With DFT-r2SCAN, we obtain for RuAsO4 [I4_1md] an ε′(633 nm) of 5.2 and an imaginary part of the dielectric function at 633 nm of 6.4.
Calculations on Sr3Au2Ga3 [Cmcm] with DFT-r2SCAN yield an ε′(633 nm) of -7.5 and an imaginary part of the dielectric function at 633 nm of 12.
Calculations on NiAu5Zn4 [P4/mmm] with DFT-r2SCAN yield an ε′(633 nm) of -18 and an imaginary part of the dielectric function at 633 nm of 13.
Calculations on Zr2Co2Ir2ZnIn [P-4m2] with DFT-r2SCAN yield an ε′(633 nm) of 11 and an imaginary part of the dielectric function at 633 nm of 17.
Calculations on TaNiZn [Pmma] with DFT-r2SCAN yield an ε′(633 nm) of 2.0 and an imaginary part of the dielectric function at 633 nm of 25.
Calculations on Ca3Ag9Ga2 [Immm] with DFT-r2SCAN yield an ε′(633 nm) of -17 and an imaginary part of the dielectric function at 633 nm of 11.
With DFT-r2SCAN, we obtain for Mg6Pd5Au [Cmmm] an ε′(633 nm) of -10 and an imaginary part of the dielectric function at 633 nm of 6.1.
With DFT-r2SCAN, we obtain for Y2AuZn3 [Fmmm] an ε′(633 nm) of -8.4 and an imaginary part of the dielectric function at 633 nm of 11.